Computed values

* Ru(0001) with 1.0 Cl per nm² on its terrace, etch step *RuO3 + *Cl → RuO3Cl(g) (the Ru is an adatom, and takes Cl from the terrace), 1.01 nm² cell: RPBE//r2SCAN+rVV10 (remark: not checked against measurements; the open-shell product is less sure) overall reaction energy to the desorbed products 4.31 eV
* nitrogen substituting for oxygen in amorphous gallium zinc oxide with Ga:Zn = 2:1, site: O, original coordination: 3 Ga (1.85, 1.90, 1.90 Å), Fermi level: CBM, reference states: ½N₂ and ½O₂: DD-PBE0 (remark: a learned potential made the glass; not checked against measurements, and a related check on crystals missed; one site in one model) formation energy of the defect in the +1 charge state 6.37 eV, formation energy of the defect in the -1 charge state 2.12 eV